ceria (CeO2) (Fm-3m), Rh on Ce's site; r²SCAN (remark: this charge state isn't settled); distance from the Rh atom to its nearest neighbour, O (charge +7): 1.89 Å; displacement of the Rh atom from the lattice site (charge +7): 0.58 Å; distance from the Rh atom to its nearest neighbour, O (charge +6): 1.89 Å; displacement of the Rh atom from the lattice site (charge +6): 0.51 Å